Simulation summary

Task: estimate the r2SCAN+rVV10 result for triclinic K2Sb2TeS3 (No. 1).
Answer: calculated VBM–CBM gap 1.3 eV